Computed values

modified-fluorite ruthenium oxide / rVV10 / spin contribution to the Ru magnetic moment: 0.00 Bohr magnetons